With transition-state theory on optB88-vdW//r2SCAN+rVV10, we obtain for HfCl4 adsorbed on a full inhibitor layer of bis(dimethylamino)dimethylsilane (bound by SiMe2(NMe2)2 + H* → SiC4H12N* + C2H7N; 1.9 per nm²), less one molecule per cell, on disordered RuO2 layer on Ru(0001), with 3.8 OH per nm² (a model of ruthenium's native oxide) (1.57 nm² cell, gas at 10 Pa) (remark: not checked against measurements; its electronic state is in doubt; one patch of a glass that a learned potential made; with estimated vibrations) a log10 of the equilibrium fractional coverage by the intact molecule at 250 °C, ignoring reactions of 0.0. Calculations on (cyclopentadienyl)tris(dimethylamido)hafnium adsorbed on a full inhibitor layer of (dimethylamino)trimethylsilane (bound by SiMe3(NMe2) + H* → SiC3H9* + C2H7N; 2.8 per nm²) on amorphous SiO₂ surface bearing 4.1 OH groups per nm² (in-plane cell area 1.45 nm²) with transition-state theory on HSE06-D3(BJ)//r2SCAN+rVV10 (remark: not checked against measurements; one patch of a glass that a learned potential made; the slab has a lower form; with estimated vibrations) yield a log10(k_des/s⁻¹) for molecular desorption at 150 °C of 12.3. Calculations on the reaction N-H* + MoO2Cl2 → N-MoO2Cl* + HCl on TiN(111), with a full layer of NH in the places of the next N (0.93 nm² cell) with optB88-vdW//r2SCAN+rVV10 (remark: r2SCAN+rVV10 missed its lab check on barriers) yield a ΔETS (vs. separated reactants) of 0.18 eV. Calculations on a Zn atom (neighbours O at 1.95, 1.96, 1.98 and 2.14 Å; H at 1.73 Å; nearest metal Ga at 2.88 Å; 1.73 Å from the defect) at interstitial H (charge 0; as H on metal; nearest metals Zn at 1.7 Å, In at 2.6 Å, In at 2.7 Å, Zn at 3.0 Å and Ga at 3.0 Å) in amorphous mixed oxide of indium, gallium and zinc in the atomic proportions 3:1:2 with r²SCAN (remark: a learned potential made the glass; the structure isn't a minimum in HSE06; the isotropic part lacks core polarization; this form is never the stable one in HSE06) yield a ⁶⁷Zn isotropic hyperfine parameter A_iso of -46.0 MHz, a ⁶⁷Zn hyperfine principal value (smallest in magnitude) of -21.4 MHz, a principal value of A(⁶⁷Zn) with the second-largest magnitude of -53.5 MHz and a ⁶⁷Zn hyperfine tensor eigenvalue of greatest magnitude of -63.1 MHz. With r2SCAN+rVV10//rev-vdW-DF2, we obtain for the elementary step CH₃C(C)CH₃* + * → CH₃C(C)CH₂* + H* on W(110) (remark: not checked against measurements) a surface reaction energy ΔE, each adsorbate in its own cell of -0.88 eV. Calculations on an isolated pair of neutral K and Ni atoms (lowest electronic state found) with scalar-relativistic r2SCAN yield an E(next) − E(lowest) for the electron configurations found at R = 2.2 Å of 0.22 eV. With r2SCAN with HSE06 band edges, we obtain for the point defect W_Y in cubic Y₂O₃ (Wyckoff 8a site, 6-fold coordinated by O, mean neighbour distance 2.28 Å) (remark: spin-orbit coupling matters here, and is left out; less sure for a partly filled d or f shell; the carriers may be the host's own; a charge may not be stable; the host's gap may be too narrow) an ε(0/-) − Ev of 5.43 eV and an Ec − ε(0/-) of 0.22 eV. With ωB97M-V//ωB97X-D3(BJ), we obtain for the Cl-loss channel forming MoF₃⁻ in DEA to gaseous MoF₃Cl (remark: not checked against measurements; a ground state's spin is unsure) a thermodynamic threshold energy at 0 K of 2.06 eV. Calculations on an isolated slab with 6 metal-atom layers built from bulk ferroelectric Pca21 HfO₂ in the (001) orientation (polar c axis, 26 Å² surface cell with 1 H₂O adsorbed per face and 1 H⁺ moved from the P+ face to the P− face) with r2SCAN+rVV10 (remark: not checked against measurements; sensitive to the arrangement of H) yield a vacuum level step across the film (positive-polarization side minus negative-polarization side) of 1.23 eV. With r²SCAN, we obtain for N on O's site next to a vacancy of O in InGaZnO4 (P2/m) (with its cations ordered, on the O site with 2 Ga + 2 Zn neighbours at a mean 2.03 Å and the O site with 3 In + 1 Zn neighbours at a mean 2.12 Å, net spin 0 μB at charge +3 and 1 μB at charge +2) (remark: one charge is never the lowest (negative U); a lower electronic state was found; the pair isn't bound at some charges; an unsure charge correction; one charge would lose its carrier to a band; one vibration describes it poorly; from an extrapolated curve; such values missed their lab check) a Huang–Rhys factor in charge state +2, starting from the geometry of charge state +3 of 130. With r²SCAN, we obtain for Mo-doped Σ11 (113)[11̄0] symmetric tilt grain boundary in fcc Cu (substitutional at the most open Cu site, one solute per 0.85 nm²) (remark: this method missed its lab check) an impurity segregation energy with respect to the substitutional position in bulk Cu (negative = attractive) of -0.19 eV. Calculations on the reaction N-H* + MoO2Cl2 → N-MoO2Cl* + HCl at a full inhibitor layer of 1,2-ethanedithiol (bound by ethanedithiol + NH2* → C2H5S2* + NH3; 3.4 per nm²), less one molecule per cell, on amorphous Si₃N₄ with 4.3×10¹⁴ cm⁻² NH₂ and 4.3×10¹⁴ cm⁻² NH (surface cell area 1.16 nm², p = 10 Pa) with transition-state theory on rev-vdW-DF2//r2SCAN+rVV10 (remark: not checked against measurements; an unconfirmed saddle; its edge-sharing tetrahedra may be unusually reactive; one patch of a glass that a learned potential made; the reference layer relaxed to a lower form; the slab has a lower form; with estimated vibrations) yield a log10 of the site-normalized net reaction rate in s⁻¹ at 250 °C, with competing channels neglected of -4.4, a log10 of the site-normalized net reaction rate in s⁻¹ at 400 °C, with competing channels neglected of -3.8 and a log10 of the site-normalized net reaction rate in s⁻¹ at 550 °C, with competing channels neglected of -3.4.